{"formula": "wurtzite gallium nitride", "case": "Ag on the Ga site, charge 0, spin 1, about Cs symmetry, nucleus: Ga with 4 N at 1.92 to 1.95 Å, 3.85 Å from the atom with the most spin, mean of 2 alike", "xc": "r2SCAN on HSE06 geometries", "remark": "the isotropic part lacks core polarization; in a test radical the isotropic part was over 25% off the all-electron value", "A_iso(⁶⁹Ga) [MHz]": -12.1, "dipolar hyperfine coupling T(⁶⁹Ga) (A∥ = A_iso + 2T) [MHz]": 1.20}